DFT results

a-In–Ga–Zn–O with cation ratio In:Ga:Zn = 1:2:1, O atom (bonded to 1 In, 1 Ga and 1 Zn; 2.78 Å from the defect) at an O vacancy with one H 2.3 Å away (charge -1; as H on metal; the missing O was bonded to 1 In, 2 Ga and 1 Zn; the metals nearest to the vacant site are Ga at 1.6 Å, In at 1.7 Å, Ga at 2.5 Å, Zn at 2.6 Å and In at 3.7 Å) / HSE06 on r²SCAN geometries (remark: such values missed their lab check; a learned potential made the glass; metals trap two of the electrons, and in HSE06 such forms are almost never as stable as charge +1) / quadrupole coupling C_Q of ¹⁷O: 4.31 MHz
a-In–Ga–Zn–O with cation ratio In:Ga:Zn = 4:1:1, O atom (neighbours Zn at 1.96 Å (which has 4 O), In at 2.13 Å (5 O), In at 2.16 Å (4 O), In at 2.24 Å (5 O); 2.76 Å from the defect) at an O vacancy holding one H (charge +1; as H on metal; the missing O was bonded to 3 In; nearest metals In at 2.1 Å, In at 2.2 Å, In at 2.2 Å, In at 3.0 Å and In at 3.5 Å) / HSE06 on r²SCAN geometries (remark: such values missed their lab check; a learned potential made the glass) / quadrupole coupling C_Q of ¹⁷O: 0.85 MHz / field-gradient asymmetry η: 0.44
amorphous indium gallium oxide with an atomic In:Ga ratio of 2:1, O atom (bonded to 3 In at 2.00 to 2.19 Å), quenched structure 8, no defects / r2SCAN meta-GGA (remark: such values missed their lab check; a learned potential made the glass) / quadrupole coupling C_Q of ¹⁷O: 4.64 MHz / field-gradient asymmetry η: 0.55
amorphous In-Ga-Zn oxide (In:Ga:Zn = 3:2:1), O atom (bonded to 1 In, 1 Ga and 2 Zn at 1.87 to 2.10 Å), defect-free, quenched sample 8 / r2SCAN meta-GGA (remark: such values missed their lab check; a learned potential made the glass) / quadrupole coupling C_Q of ¹⁷O: 1.40 MHz / field-gradient asymmetry η: 0.78
a-In–Ga–Zn–O with cation ratio In:Ga:Zn = 2:3:1, O atom (bonded to 2 In and 1 Ga; 3.26 Å from the defect) at an O vacancy (charge 0; the missing O was bonded to 3 In and 1 Ga; nearest metals In at 1.7 Å, In at 2.3 Å, Ga at 2.5 Å, Ga at 2.8 Å and In at 2.8 Å) / HSE06 on r²SCAN geometries (remark: such values missed their lab check; a learned potential made the glass) / quadrupole coupling C_Q of ¹⁷O: 5.32 MHz
amorphous indium zinc oxide with an atomic In:Zn ratio of 2:1, O atom (bonded to 3 In and 1 Zn; 3.98 Å from the defect) at interstitial H (charge -1; as H on metal; nearest metals In at 1.9 Å, In at 2.0 Å, Zn at 2.9 Å, In at 3.1 Å and In at 3.1 Å) / r2SCAN meta-GGA (remark: such values missed their lab check; a learned potential made the glass; usually not the lowest form at this charge) / quadrupole coupling C_Q of ¹⁷O: -2.47 MHz / field-gradient asymmetry η: 0.82
amorphous Ga-Zn oxide (Ga:Zn = 2:1), O atom (bonded to 3 Ga; 3.21 Å from the defect) at interstitial H (charge -1; as a hydroxyl; nearest metals Ga at 2.4 Å, Ga at 2.4 Å, Ga at 2.7 Å, Zn at 2.8 Å and Ga at 3.1 Å) / HSE06 on r²SCAN geometries (remark: such values missed their lab check; a learned potential made the glass; metals trap two of the electrons; includes a lasting rearrangement of the glass) / quadrupole coupling C_Q of ¹⁷O: 5.78 MHz
amorphous indium gallium oxide with an atomic In:Ga ratio of 1:2, O atom (neighbours Ga at 1.94 Å (which has 6 O), In at 2.19 Å (5 O), In at 2.22 Å (6 O), In at 2.27 Å (6 O); 2.46 Å from the defect) at interstitial H (charge -1; as H on metal; nearest metals In at 1.7 Å, In at 2.3 Å, Ga at 3.0 Å, In at 3.1 Å and Ga at 3.1 Å) / HSE06 on r²SCAN geometries (remark: such values missed their lab check; a learned potential made the glass; usually not the lowest form at this charge) / quadrupole coupling C_Q of ¹⁷O: -2.76 MHz / field-gradient asymmetry η: 0.34
amorphous In-Zn oxide (In:Zn = 5:1), O atom (bonded to 4 In; to 3 In without the defect; 3.23 Å from the defect) at interstitial H (charge -1; as a hydroxyl; nearest metals In at 2.6 Å, In at 3.0 Å, In at 3.0 Å, In at 3.3 Å and In at 3.3 Å) / LAK on r²SCAN geometries (remark: such values missed their lab check; a learned potential made the glass; the structure isn't a minimum in HSE06; it may ionize in a larger cell; metals trap two of the electrons, and in HSE06 such forms are almost never as stable as charge +1; includes a lasting rearrangement of the glass) / quadrupole coupling C_Q of ¹⁷O: -3.04 MHz
amorphous indium gallium oxide with an atomic In:Ga ratio of 1:5, O atom (bonded to 3 Ga; 3.46 Å from the defect) at interstitial H (charge -1; as a hydroxyl; nearest metals Ga at 2.3 Å, Ga at 2.8 Å, Ga at 2.8 Å, Ga at 2.8 Å and Ga at 3.2 Å) / HSE06 on r²SCAN geometries (remark: such values missed their lab check; a learned potential made the glass; the structure isn't a minimum in HSE06; metals trap two of the electrons, and in HSE06 such forms are almost never as stable as charge +1) / quadrupole coupling C_Q of ¹⁷O: 5.04 MHz
amorphous In-Ga oxide (In:Ga = 3:1), O atom (bonded to 2 In and 1 Ga at 1.90 to 2.29 Å), defect-free, quenched sample 6 / r2SCAN meta-GGA (remark: such values missed their lab check; a learned potential made the glass) / quadrupole coupling C_Q of ¹⁷O: 4.72 MHz / field-gradient asymmetry η: 0.69
amorphous gallium zinc oxide with an atomic Ga:Zn ratio of 5:1, O atom (neighbours Ga at 1.84 Å (which has 4 O), Ga at 1.87 Å (4 O), Ga at 1.97 Å (5 O); 3.14 Å from the defect) at an O vacancy (charge +2; the missing O was bonded to 3 Ga; nearest metals Ga at 1.5 Å, Ga at 2.0 Å, Ga at 2.8 Å, Ga at 3.0 Å and Ga at 3.4 Å) / LAK on r²SCAN geometries (remark: such values missed their lab check; a learned potential made the glass) / quadrupole coupling C_Q of ¹⁷O: 5.76 MHz / field-gradient asymmetry η: 0.12